compound & case & theory & remark & result \\
\hline
gas-phase reaction Zr(SiH3)(NMe2)3 → Zr(SiH3)(NMe2)2 + NMe2 & - & ωB97M-V//PBE0-D3(BJ) & not checked against measurements & bond dissociation enthalpy at 298 K 394.7 kJ mol⁻¹; ΔG_rxn at 298 K and 1 bar 331 kJ mol⁻¹; ΔG_rxn at 500 K and 1 bar 287 kJ mol⁻¹; ΔG_rxn at 700 K and 1 bar 245 kJ mol⁻¹ \\
gas-phase reaction Ti(C5Me5)I3 → Ti(C5Me5)I2 + I & - & ωB97M-V//PBE0-D3(BJ) & the functionals disagree widely & bond dissociation enthalpy at 298 K 189.3 kJ mol⁻¹; ΔG_rxn at 298 K and 1 bar 143 kJ mol⁻¹; ΔG_rxn at 500 K and 1 bar 111 kJ mol⁻¹; ΔG_rxn at 700 K and 1 bar 80 kJ mol⁻¹ \\
the gas-phase reaction Ru(CO)4(CNMe) → Ru(CO)4 + CNMe & CNMe: methyl isocyanide & PBE0-D3(BJ) & this method missed its lab check & bond dissociation enthalpy at 298 K 168.9 kJ mol⁻¹; entropy of reaction at 298 K and 1 bar 150 J/(mol K) \\
gas-phase reaction MgCp2(py) → MgCp2 + pyridine & py: pyridine & ωB97M-V//PBE0-D3(BJ) & not checked against measurements & bond dissociation enthalpy at 298 K 39.4 kJ mol⁻¹; ΔG_rxn at 298 K and 1 bar -4 kJ mol⁻¹; ΔG_rxn at 500 K and 1 bar -36 kJ mol⁻¹; ΔG_rxn at 700 K and 1 bar -67 kJ mol⁻¹ \\
gas-phase reaction Ag(dmp) → Ag + dmp & dmp: 3-dimethylaminopropyl & ωB97M-V//PBE0-D3(BJ) & not checked against measurements & bond dissociation enthalpy at 298 K 179.5 kJ mol⁻¹; ΔG_rxn at 298 K and 1 bar 137 kJ mol⁻¹; ΔG_rxn at 500 K and 1 bar 108 kJ mol⁻¹; ΔG_rxn at 700 K and 1 bar 77 kJ mol⁻¹ \\
gas-phase reaction GaCp3 → GaCp2 + Cp & - & PBE0-D3(BJ) & not checked against measurements; a species has a lower, rearranged form & bond dissociation enthalpy at 298 K 244.8 kJ mol⁻¹; entropy of reaction at 298 K and 1 bar 217 J/(mol K) \\
gas-phase reaction Si(NMe2)2 → Si(NMe2) + NMe2 & - & ωB97M-V//PBE0-D3(BJ) & not checked against measurements & bond dissociation enthalpy at 298 K 352.9 kJ mol⁻¹; ΔG_rxn at 298 K and 1 bar 297 kJ mol⁻¹; ΔG_rxn at 500 K and 1 bar 258 kJ mol⁻¹; ΔG_rxn at 700 K and 1 bar 221 kJ mol⁻¹ \\
gas-phase reaction Ge(C5Me5)2 → Ge(C5Me5) + C5Me5 & - & ωB97M(2)//PBE0-D3(BJ) & not checked against measurements & bond dissociation enthalpy at 298 K 260.0 kJ mol⁻¹ \\
the gas-phase reaction GeMe3(NEtMe) → GeMe3 + NEtMe & - & r2SCAN-D4//PBE0-D3(BJ) & not checked against measurements & bond dissociation enthalpy at 298 K 282.7 kJ mol⁻¹ \\
gas-phase reaction SiHEt3 → SiHEt2 + Et & - & CCSD(T)//PBE0-D3(BJ) & - & bond dissociation enthalpy at 298 K 362.8 kJ mol⁻¹ \\
gas-phase reaction BF3(PMe3) → BF3 + PMe3 & - & ωB97M-V//PBE0-D3(BJ) & this method missed its lab check & bond dissociation enthalpy at 298 K 63.4 kJ mol⁻¹; ΔG_rxn at 298 K and 1 bar 18 kJ mol⁻¹; ΔG_rxn at 500 K and 1 bar -15 kJ mol⁻¹; ΔG_rxn at 700 K and 1 bar -47 kJ mol⁻¹ \\
the gas-phase reaction Sn(NHtBu)4 → Sn(NHtBu)3 + NHtBu & - & ωB97M-V//PBE0-D3(BJ) & not checked against measurements & bond dissociation enthalpy at 298 K 278.9 kJ mol⁻¹; ΔG_rxn at 298 K and 1 bar 216 kJ mol⁻¹; ΔG_rxn at 500 K and 1 bar 172 kJ mol⁻¹; ΔG_rxn at 700 K and 1 bar 127 kJ mol⁻¹ \\
gas-phase reaction AlMe2(NCO) → AlMe2 + NCO & - & PBE0-D3(BJ) & not checked against measurements & bond dissociation enthalpy at 298 K 515.3 kJ mol⁻¹; entropy of reaction at 298 K and 1 bar 157 J/(mol K) \\
gas-phase reaction SiCl3(NH2) → SiCl2(NH2) + Cl & - & CCSD(T)//PBE0-D3(BJ) & - & bond dissociation enthalpy at 298 K 460.1 kJ mol⁻¹ \\
gas-phase reaction SiMe3(vinyl) → SiMe3 + vinyl & - & r2SCAN-D4//PBE0-D3(BJ) & not checked against measurements & bond dissociation enthalpy at 298 K 386.4 kJ mol⁻¹ \\
gas-phase reaction TaCl4(dmp) → TaCl4 + dmp & dmp: 3-dimethylaminopropyl & r2SCAN-D4//PBE0-D3(BJ) & not checked against measurements & bond dissociation enthalpy at 298 K 283.5 kJ mol⁻¹ \\